At the DFT-r2SCAN level, Mg2Cu3PtZn6 (Imm2, #44) shows an average distance from Cu to its 6 nearest neighbors of 2.529 Å.
According to DFT-HSE06, Li2CuVS3Se (Cm) has an average distance from Cu to its 6 nearest neighbors of 2.465 Å and an average distance from Li to its 6 nearest neighbors of 2.663 Å.